Computed values

When the (100) surface of SmMnSi (space group P4/nmm) (5.9 Å film) is calculated with PBEsol+DMFT, the maximum long-time d-shell magnetic moment in the paramagnetic phase is 1.983 Bohr magnetons and the largest instantaneous d-electron local moment is 2.662 Bohr magnetons.
We ran PBEsol+DMFT on a neutral Hf-on-Ti antisite in Cr2TiHf2N5 (space group R-3m) (40-atom cell) and found that its maximum long-time d-shell magnetic moment in the paramagnetic phase is 2.606 Bohr magnetons and its largest instantaneous d-electron local moment is 2.900 Bohr magnetons.
We ran PBEsol+DMFT on 1T-palladium diselenide and found that its maximum long-time d-shell magnetic moment in the paramagnetic phase is 0.030 Bohr magnetons, its largest instantaneous d-electron local moment is 0.952 Bohr magnetons and its quasi-particle mass in units of the bare band mass is 1.034.
We ran PBEsol+DMFT on the (001) facet of vanadium tetraphosphide (VP4) (space group C2/m) (d_slab = 19.5 Å) and found that its maximum long-time d-shell magnetic moment in the paramagnetic phase is 0.492 Bohr magnetons, its largest instantaneous d-electron local moment is 1.903 Bohr magnetons and its quasi-particle mass in units of the bare band mass is 1.359.
We ran PBEsol+DMFT on a tellurium-for-selenium substitution (Te_Se) in FeRhSe2 (space group P-4m2) (with 12.5% tellurium) and found that its maximum long-time d-shell magnetic moment in the paramagnetic phase is 1.303 Bohr magnetons and its largest instantaneous d-electron local moment is 2.289 Bohr magnetons.
We ran PBEsol+DMFT on an iron-for-manganese substitution (Fe_Mn) in MnPdTe (space group R3m) (sublattice concentration 1/8) and found that its maximum long-time d-shell magnetic moment in the paramagnetic phase is 4.184 Bohr magnetons and its largest instantaneous d-electron local moment is 4.242 Bohr magnetons.
When the Ti4CoBi2 (101) surface (space group I4/mcm) (d_slab = 6.5 Å) is calculated with PBEsol+DMFT, the maximum long-time d-shell magnetic moment in the paramagnetic phase is 0.425 Bohr magnetons, the largest instantaneous d-electron local moment is 1.738 Bohr magnetons and the quasi-particle mass in units of the bare band mass is 1.308.
We ran PBEsol+DMFT on the TiCoNiCu (110) surface (space group P4mm) (d_slab = 6.3 Å) and found that its maximum long-time d-shell magnetic moment in the paramagnetic phase is 0.419 Bohr magnetons, its largest instantaneous d-electron local moment is 1.629 Bohr magnetons and its quasi-particle mass in units of the bare band mass is 1.500.